Simulation summary

DFT (r2SCAN) gives Cu2AuGe [Pmn2_1] a density of 11.58 g/cm³, an energy above competing phases of 103 meV/atom, a cohesive energy of 3.70 eV/atom and a states at Fermi level of 0.31 per eV per atom.
r2SCAN+rVV10 predicts that AsS2 [P2_1] has a density of 3.39 g/cm³, an energy above competing phases of 18 meV/atom and a cohesive energy of 3.20 eV/atom.
DFT (r2SCAN) predicts that SrMo2O6 [Pbcn] has a density of 5.34 g/cm³, an energy above competing phases of 117 meV/atom and a cohesive energy of 5.78 eV/atom.
DFT (r2SCAN) predicts that V2Fe3RuBeSi [Pmm2] has a density of 7.71 g/cm³, an energy above competing phases of 61 meV/atom, a cohesive energy of 5.08 eV/atom and a states at Fermi level of 0.05 per eV per atom.
DFT (r2SCAN) gives Pt3Ge5 [P6_3/mmc] a density of 11.02 g/cm³, an energy above competing phases of 56 meV/atom, a cohesive energy of 4.88 eV/atom and a states at Fermi level of 0.29 per eV per atom.
DFT (r2SCAN) predicts that Li3NbO3 [Pmn2_1] has a density of 4.12 g/cm³, an energy above competing phases of 71 meV/atom and a cohesive energy of 5.08 eV/atom.
DFT (r2SCAN) predicts that Cr2ZnGe [P2_13] (spin polarization neglected) has a density of 7.87 g/cm³, a cohesive energy of 2.69 eV/atom and a states at Fermi level of 0.496 per eV per atom.
DFT (r2SCAN) gives CeTiGe2 [Cmcm] a density of 6.31 g/cm³, an energy above competing phases of 147 meV/atom, a cohesive energy of 4.75 eV/atom and a states at Fermi level of 0.66 per eV per atom.
DFT (r2SCAN) predicts that Nb8Si [P4bm] has a density of 8.09 g/cm³, an energy above competing phases of 78 meV/atom, a cohesive energy of 6.38 eV/atom and a states at Fermi level of 1.09 per eV per atom.
r2SCAN+rVV10 gives PtHf2S5 [P1] a density of 6.96 g/cm³, an energy above competing phases of 35 meV/atom, a cohesive energy of 5.81 eV/atom and a states at Fermi level of 0.09 per eV per atom.
DFT (r2SCAN) gives U4Co4GaAl [P4/m] a density of 12.44 g/cm³, an energy above competing phases of 97 meV/atom, a cohesive energy of 4.88 eV/atom and a states at Fermi level of 0.77 per eV per atom.
DFT (r2SCAN) gives MnTiN2 [P63mc] a density of 5.10 g/cm³, an energy above competing phases of 54 meV/atom and a cohesive energy of 5.59 eV/atom.
r2SCAN+rVV10 predicts that Bi4Ni3S9 [C2/m] has a density of 6.50 g/cm³ and a cohesive energy of 3.71 eV/atom.
r2SCAN+rVV10 predicts that Co3P4 [C2/m] has a density of 5.95 g/cm³, a cohesive energy of 4.62 eV/atom and a states at Fermi level of 0.324 per eV per atom.
DFT (r2SCAN) predicts that LaTi2N3 [I4/mmm] has a density of 5.88 g/cm³, an energy above competing phases of 239 meV/atom, a cohesive energy of 6.18 eV/atom and a states at Fermi level of 0.73 per eV per atom.
DFT (r2SCAN) predicts that SrHgPb [P6_3mc] has a density of 9.00 g/cm³, a cohesive energy of 2.28 eV/atom and a states at Fermi level of 0.122 per eV per atom.
r2SCAN+rVV10 gives In2SiTe5 [P-1] a density of 5.58 g/cm³, an energy above competing phases of 44 meV/atom, a cohesive energy of 3.10 eV/atom and a states at Fermi level of 0.03 per eV per atom.
DFT (r2SCAN) gives Zr5CSb3 [P6_3/mcm] a density of 7.70 g/cm³, an energy above competing phases of -11 meV/atom, a cohesive energy of 5.74 eV/atom and a states at Fermi level of 0.69 per eV per atom.
DFT (r2SCAN) gives Cr4TcMn5H10 [P4/mmm] a density of 6.76 g/cm³, a cohesive energy of 2.99 eV/atom and a states at Fermi level of 0.312 per eV per atom.
DFT (r2SCAN) predicts that HfTiCrMn3 [P6_3mc] has a density of 8.27 g/cm³, an energy above competing phases of 23 meV/atom, a cohesive energy of 4.15 eV/atom and a states at Fermi level of 0.73 per eV per atom.
DFT (r2SCAN) gives Nb3Ge5 [I-42m] a density of 7.96 g/cm³, an energy above competing phases of 52 meV/atom, a cohesive energy of 5.15 eV/atom and a states at Fermi level of 0.44 per eV per atom.
DFT (r2SCAN) gives InMo3N5 [Cmcm] a density of 8.21 g/cm³, an energy above competing phases of 287 meV/atom, a cohesive energy of 4.98 eV/atom and a states at Fermi level of 0.42 per eV per atom.
DFT (r2SCAN) gives Nb3Fe2Pd [Fd-3m] a density of 8.72 g/cm³, an energy above competing phases of 234 meV/atom, a cohesive energy of 5.36 eV/atom and a states at Fermi level of 1.04 per eV per atom.
r2SCAN+rVV10 gives needle-like SrHfSe3 [Pnma] a density of 6.56 g/cm³, an energy above competing phases of 2 meV/atom and a cohesive energy of 5.23 eV/atom.
DFT (r2SCAN) predicts that NaCa2CuS3 [R3m] has a density of 2.87 g/cm³, an energy above competing phases of 75 meV/atom and a cohesive energy of 4.25 eV/atom.
DFT (r2SCAN) predicts that Mn2FeGa [Imm2] has a density of 7.51 g/cm³, an energy above competing phases of 36 meV/atom, a cohesive energy of 3.61 eV/atom and a states at Fermi level of 0.45 per eV per atom.
DFT (r2SCAN) predicts that Na2MnCr2Se6 [C2/m] has a density of 4.61 g/cm³, an energy above competing phases of 3 meV/atom and a cohesive energy of 3.49 eV/atom.
DFT (r2SCAN) predicts that GeRuO3 [Cmc21] has a density of 7.32 g/cm³, an energy above competing phases of 89 meV/atom, a cohesive energy of 5.10 eV/atom and a states at Fermi level of 0.22 per eV per atom.
r2SCAN+rVV10 gives Mn2Au3Sb3 [P1] a density of 10.06 g/cm³, an energy above competing phases of 40 meV/atom, a cohesive energy of 3.50 eV/atom and a states at Fermi level of 0.31 per eV per atom.
DFT (r2SCAN) gives MnCoB [Ima2] a density of 7.47 g/cm³, an energy above competing phases of 84 meV/atom, a cohesive energy of 5.01 eV/atom and a states at Fermi level of 0.41 per eV per atom.
DFT (r2SCAN) predicts that CaCoCrVSe6 [P312] has a density of 5.07 g/cm³, an energy above competing phases of 188 meV/atom, a cohesive energy of 3.86 eV/atom and a states at Fermi level of 0.39 per eV per atom.
r2SCAN+rVV10 predicts that MgNiFeSnSe4 [P4mm] has a density of 5.54 g/cm³, an energy above competing phases of 330 meV/atom, a cohesive energy of 3.58 eV/atom and a states at Fermi level of 0.31 per eV per atom.